Calculated properties

r²SCAN run on Ni2N [P4_2/mnm] finished: formation energy = 0.2 eV per atom
r²SCAN-L run on CoPdAs [P4/nmm] finished: formation energy = -0.3 eV per atom